| Crystal | Space group | Functional | Density [g/cm³] | Energy above competing phases [meV/atom] |
|---|---|---|---|---|
| Li2MgCl4 | Pc | r²SCAN | 1.77 | 51 |